First-principles data

Crystal; Symmetry; Method; Energy difference ΔE with respect to the Pmm2 phase [meV per atom]
CaO₆PbSn₂; P4/mmm; PBEsol; 24.45